Q: What does HSE06 hybrid DFT give for aluminum in an interstitial position in β-molybdenum disilicide in P6222, hexagonal (remark: an unsure finite-size correction; a charge may not be stable; a lower state may be missing; the guest may have taken a host atom's site; this method missed its lab check)?
A: The triple donor level (3+/2+) above Ev is 0.22 eV, the triple donor level (3+/2+) below Ec is 0.31 eV, the double donor level (2+/+) above Ev is 0.25 eV and the double donor level (2+/+) below Ec is 0.28 eV.

Task: estimate the transition-state theory on r2SCAN+rVV10 result for the reaction [C5H13O2Si]* + Mo(NtBu)2(NMe2)2 → NMe2* + [C5H13O2Si]Mo(NtBu)2(NMe2)* (Mo(NtBu)2(NMe2)2 = bis(tert-butylimido)bis(dimethylamido)molybdenum) at a full inhibitor layer of trimethoxy(propyl)silane (bound by Si(nPr)(OMe)3 → SiC5H13O2* + CH2O* + ½ H2; 2.0 per nm²) on bare Mo(110) surface (at a gas pressure of 10 Pa, in a 1.54 nm² simulation cell) (remark: not checked against measurements; from a constrained structure, not a true saddle; with estimated vibrations).
Answer: lg(A/s⁻¹) for the forward reaction of the adsorbed reactant, T = 250 °C 9.5 and log10 of the rate constant from the adsorbed state in s⁻¹ at 250 °C -19.0

Task: estimate the ωB97M-V//r2SCAN+rVV10 result for the reaction Al* + 3 F* + TMEDA(g) → Al vacancy + AlF3(TMEDA)(g) (TMEDA = tetramethylethylenediamine) at a top Al atom (originally bonded to 3 O and 3 F) on fluorinated α-Al2O3(0001), with 15.3 F per nm² (1.37 nm² cell) (remark: not checked against measurements).
Answer: overall reaction energy per atom removed 2.43 eV

Task: estimate the DD-r2SCAN result for interstitial Nb in diamond cubic Si in Fd-3m (net spin 1 μB at charge 0 and 0 μB at charge -1) (remark: such values missed their lab check).
Answer: photoluminescence linewidth at 0 K for recombination of a conduction-band electron with the defect in charge state 0 0.10 eV and FWHM at 0 K of the luminescence from hole capture by a centre of charge -1 0.11 eV

Q: What does PBEsol on rescaled r2SCAN geometries give for a freestanding NW (wire axis ∥ [110], D = 0.81 nm) of cubic cobalt monosilicide in P213, cubic (periodic Co15Si15 cell of 30 atoms, current parallel to the wire, at 300 K) (remark: not checked against measurements; very sensitive to the Fermi level)?
A: The G_ball (ΔEF = -0.2 eV) is 1.49 G₀, the G_ball (ΔEF = -0.1 eV) is 1.36 G₀, the G_ball (ΔEF = +0.1 eV) is 1.90 G₀ and the G_ball (ΔEF = +0.2 eV) is 2.30 G₀.

Task: estimate the RPBE-D3//r2SCAN+rVV10 result for Co(CO)3(NO) on am-SiO2 with a surface OH concentration of 4.1×10¹⁴ cm⁻² (molecularly adsorbed at 0.69 per nm²) (remark: the same calculation in r2SCAN+rVV10 missed its lab check; one small patch, and a learned potential made the glass; the surface is metastable, as it has a lower form).
Answer: E_slab+ads − E_slab − E_ads,free -0.56 eV

Task: estimate the LAK on r2SCAN geometries result for an O vacancy (charge +1; the missing O was bonded to 3 In and 1 Ga; nearest metals In at 2.3 Å, Ga at 2.3 Å, In at 2.4 Å, In at 2.5 Å and In at 3.6 Å) in amorphous InGaZnO4 of low density (4.75 g/cm³) (remark: not checked against measurements; a learned potential made the glass; this form is never the stable one in HSE06).
Answer: rms width of the whole ESR spectrum from In, Ga and H hyperfine coupling 265.1 mT, square root of the second central moment of the full EPR spectrum due to In, Ga and H hyperfine interactions without the nucleus contributing most 100.6 mT and spin participation ratio (as a fraction of a cell of about 170 atoms) 0.059

Task: estimate the r2SCAN meta-GGA result for a Ga atom (bonded to 5 O; 2.60 Å from the defect) at interstitial H (charge -1; as a hydroxyl; nearest metals Zn at 2.4 Å, Ga at 2.5 Å, Ga at 2.6 Å, In at 2.8 Å and Ga at 2.8 Å) in amorphous In-Ga-Zn oxide (In:Ga:Zn = 2:1:2) (remark: such values missed their lab check; a learned potential made the glass; the structure isn't a minimum in HSE06; it may ionize in a larger cell; metals trap two of the electrons, and in HSE06 such forms are almost never as stable as charge +1; includes a lasting rearrangement of the glass).
Answer: ⁷¹Ga C_Q -24.5 MHz and quadrupolar asymmetry parameter ηQ 0.52

Task: estimate the rev-vdW-DF2 result for an ordered monolayer of the sulfonic acid C18H38O3S (R-SO3H → RSO3* + H*, R = octadecyl, H* on a surface anion) on adsorbate-free monoclinic HfO2(001) surface (remark: this kind of calculation missed its lab check; at one density or more, includes a rearrangement of the surface).
Answer: most favorable packing density by energy per molecule (2.53 or 3.79) 2.53 molecules/nm²

Q: What does CCSD(T)//ωB97X-D3(BJ) give for the ionizing electron–SeH(SH) collision producing SeH + SH⁺ + 2e in the gas phase (remark: not checked against measurements)?
A: The 0 K thermochemical limit for the reaction is 12.64 eV.

Task: estimate the PW6B95-D3(BJ)//ωB97X-D3(BJ) result for the gas-phase reaction HfCl4 + SiF(OSiH3)3 → HfCl3F + SiCl(OSiH3)3 (second reactant: a molecular model of a fluoride; surface modeled: silica) (remark: not checked against measurements; the saddle lies below the separated products; another of the model's groups binds in the highest saddle, which may lie too low).
Answer: ΔH‡(298 K) relative to separated reactants on the singlet surface 29.1 kJ/mol

Q: What does DD-PBE0 on HSE06 geometries give for the oxygen self-interstitial in rutile tin dioxide in P42/mnm, tetragonal (charge +1, spin 1/2, about C1 symmetry, nucleus: Sn with 6 O at 2.06 to 2.07 Å, 4.27 Å from the atom with the most spin)?
A: The spin density integrated over the atom's Voronoi cell is 0.000 electrons.

Task: estimate the r2SCAN meta-GGA result for a suspended (111)-oriented film, 2.99 nm in thickness, of cubic aluminum in Fm-3m, cubic (13-atomic-layer film with current flowing along [1-21] at 300 K) (remark: not checked against measurements).
Answer: ballistic conductance per unit width for a Fermi level shift of -0.2 eV 46.8 G₀/nm, ballistic conductance per unit width for a Fermi level shift of -0.1 eV 44.2 G₀/nm, ballistic conductance per unit width for a Fermi level shift of +0.1 eV 45.5 G₀/nm and ballistic conductance per unit width for a Fermi level shift of +0.2 eV 47.6 G₀/nm

Task: estimate the transition-state theory on r2SCAN+rVV10 result for the reaction Ru(EtCp)2 → C14H17Ru* + H* (by C-H scission; Ru(EtCp)2 = bis(ethylcyclopentadienyl)ruthenium) at a full inhibitor layer of benzotriazole (bound by benzotriazole → C6H5N3*; 1.9 per nm²) on bare Ru(0001) (1.57 nm² cell, gas at 10 Pa) (remark: not checked against measurements; assumes that the H is carried off; with estimated vibrations).
Answer: log10(r_net / s⁻¹) per site at 150 °C, competing reactions neglected 4.2, log10(r_net / s⁻¹) per site at 250 °C, competing reactions neglected 4.1 and log10(r_net / s⁻¹) per site at 350 °C, competing reactions neglected 4.1

Task: estimate the HSE06 hybrid DFT result for one added water molecule (whole or as two hydroxyls) in amorphous In-Ga oxide (In:Ga = 1:1) (at a site beside a void where it rests at charge 0 as two hydroxyls, with O bonded to Ga at 1.87 Å, In at 2.08 Å, and O bonded to Ga at 2.03 Å, In at 2.17 Å, Fermi level at the conduction band minimum, against water vapour) (remark: a learned potential made the glass; not checked against measurements, and a related check on crystals missed; without dispersion; one site in one model).
Answer: ΔEf (charge 0) -0.57 eV

Task: estimate the r2SCAN+rVV10 result for the reaction N-SiCl3* + N2H4 → N-SiCl2(NHNH2)* + HCl (co-reactant's ligand exchange; following N-H* + SiCl4 → N-SiCl3* + HCl; the grafted Si is bonded to one NH of the surface) on (0001) surface of β-Si3N4 covered by 6.0 NH2 and 6.0 NH per nm² (1.50 nm² supercell) (remark: not checked against measurements; other bonds change too).
Answer: ΔE_rxn from the separated reactants to the separated products 0.32 eV, reaction energy excluding product desorption (separated reactants to adsorbed products) -0.87 eV and product desorption energy 1.19 eV

Q: What does r2SCAN+rVV10 give for a single Rh adatom on W(110) (remark: this method missed its lab check on metal adatoms)?
A: The ΔE_ads from the free atom (negative = exothermic) is -6.410 eV.

Task: estimate the ωB97M-V//PBE0-D3(BJ) result for the gas-phase reaction SbEt3 + NH3 → SbEt2(NH2) + C2H6 (remark: not checked against measurements; the barrier from the reactants' complex may be much higher).
Answer: single-step enthalpy barrier at 298 K from separated reactants 201.4 kJ/mol, GTS − ΣG(separated reactants) at 298 K and 1 bar, one step 245 kJ/mol, GTS − ΣG(separated reactants) at 500 K and 1 bar, one step 274 kJ/mol and GTS − ΣG(separated reactants) at 700 K and 1 bar, one step 303 kJ/mol

Q: What does r2SCAN-D4//ωB97X-D3(BJ) give for the ionizing electron–SbH2(SiH3) collision producing SbH2 + SiH3⁺ + 2e in the gas phase (remark: not checked against measurements)?
A: The 0 K thermochemical limit for the reaction is 10.65 eV.

Q: What does r2SCAN-D4//PBE0-D3(BJ) give for the gas-phase reaction Mg(dmae)2 → Mg(dmae) + dmae (dmae: 2-dimethylaminoethoxo) (remark: not checked against measurements)?
A: The bond dissociation enthalpy at 298 K is 441.1 kJ/mol.

Q: What does GGA-PBEsol give for interstitial Zr in ZrSi2 in Cmcm (remark: the same calculation in r2SCAN missed its lab check on diffusion in compounds; a lower path may exist)?
A: The migration barrier along the a axis is 0.50 eV, the activation energy for diffusion along a (formation + migration), stoichiometric crystal at 300 °C is 6.76 eV, the saddle-point energy relative to the unreconstructed defect, along a is 0.50 eV, the activation energy for migration along [010] is 3.98 eV, the total diffusion barrier along the b axis including defect formation, at stoichiometry and 300 °C is 10.24 eV and the activated-state energy for defect transport in the b direction, measured from the unreconstructed structure is 3.98 eV.

Q: What does PBEsol on r2SCAN+rVV10 geometries give for a short-circuited Ru(0001)/Hf0.5Zr0.5O2(111)/Ru(0001) capacitor with a polar Pca2_1 film (6 cation planes thick, ordered alloy, hcp Ru strained to fit the film, abrupt single-domain model, polarization counted from cubic fluorite, with 1 O added for each outermost cation at its top interface, at the bottom electrode) (remark: the same calculation in r2SCAN+rVV10 missed its lab check; includes any change in the interface's bonding)?
A: The change in the interfacial barrier EC − EF on ferroelectric switching (P away from minus toward the electrode) is -0.15 eV.

Task: estimate the rev-vdW-DF2 result for atomic N adsorbed on Si-terminated TaSi2(10-12) (remark: the surface itself rearranges).
Answer: sum of net atomic Bader charges over the adsorbate -1.70 e, change in work function due to adsorption of one adsorbate per 1.53 nm² -0.02 eV and wavenumber of the stiffest harmonic adsorbate mode 681 cm^-1

Q: What does ωB97M-V//ωB97X-D3(BJ) give for gas-phase NH3 activation by Ru(dmbd)(CO)2 to form the oxidative addition product RuH(dmbd)(NH2)(CO)2 (dmbd: 2,3-dimethylbutadiene)?
A: The κ_Eckart (highest TS, 100 °C) is 1.7, the κ_Eckart (highest TS, 200 °C) is 1.4, the κ_Eckart (highest TS, 300 °C) is 1.2 and the κ_Eckart (highest TS, 400 °C) is 1.2.

Q: What does DD-RSH-CAM give for Fe on Al's site in YAl3N4 in Cm (an ordered alloy, on the 2a site with 4 N neighbours at a mean 1.96 Å) (remark: this method missed its lab check)?
A: The highest stable defect charge state is 2 e and the lower limit of the stable charge states is -1 e.

Q: What does ωB97M-V//ωB97X-D3(BJ) give for the gas-phase dissociation NbO2Cl → NbOCl + O (remark: not checked against measurements)?
A: The bond dissociation energy at 0 K is 6.60 eV.

Task: estimate the rev-vdW-DF2//r2SCAN+rVV10 result for the reaction 1/2 Cl2(g) → Cl(surface) on Cl-adsorbed Cu(111) (θ = 1.5 Cl/nm², initially adsorbate-free surface) (0.66 nm² supercell) (remark: r2SCAN+rVV10 missed its lab check).
Answer: avg. reaction energy, zero to current coverage -1.91 eV

Task: estimate the rev-vdW-DF2 on r2SCAN+rVV10 geometries result for the reaction Si-N + H2 → Si-H + H-N of one molecule with one Si-N bond in Si44N62H26 model of a-SiN:H with 20% hydrogen content (attack at the Si of one SiN4 unit, 1.71 Å bond taken as typical, leaving N shared by 3 Si at 111° and 131° to this bond) (remark: not checked against measurements; the glass is a bond-switching model).
Answer: energy of the pre-reaction complex relative to the gas-phase molecule and the bare glass 0.44 eV

Q: What does ωB97X-D3(BJ) give for the gas-phase reaction MoCl5 + Si(OSiH3)3 → MoCl4 + SiCl(OSiH3)3 (second reactant: a molecular model of an E′ centre, which is a threefold Si with an unpaired electron; surface modeled: silica)?
A: The Mo Hirshfeld charge (first product) is 0.61 e, the length of the newly formed Si–Cl bond in the second product is 2.06 Å, the MBO of the newly formed Si–Cl bond in product 2 is 1.12 and the partial atomic charge (Hirshfeld) of the reaction-center Si in product 2 is 0.57 e.

Task: estimate the r2SCAN-D4//ωB97X-D3(BJ) result for gaseous TiCp(OMe) (name: (cyclopentadienyl)(methoxo)titanium) (remark: not checked against measurements).
Answer: vertical ionisation energy (VIE) 6.07 eV and AIE 5.97 eV

Task: estimate the rev-vdW-DF2//r2SCAN+rVV10 result for the reaction Mo(MeCp)(CO)2(NO) → Mo(CO)2(NO)* + MeCp* (Mo(MeCp)(CO)2(NO) = dicarbonyl(methylcyclopentadienyl)(nitrosyl)molybdenum) on amorphous TiO2 surface with an OH density of 4.1 nm⁻² (surface cell area 1.46 nm²) (remark: r2SCAN+rVV10 missed its lab check on barriers; a lower path may exist; one patch of a glass that a learned potential made; the saddle may be that of another motion).
Answer: ETS − EIS, with the adsorbed state as initial state (IS) 1.78 eV and ETS − E(separated reactants) 0.97 eV

Task: estimate the r2SCAN+rVV10//rev-vdW-DF2 result for Ta(N(CH3)2)3(NH3) adsorbed on N-terminated ε-TaN(10-11) (remark: the same calculation in rev-vdW-DF2 missed its lab check).
Answer: formation energy w.r.t. Ta(s) + CH4(g) + NH3(g) + H2(g) 1.27 eV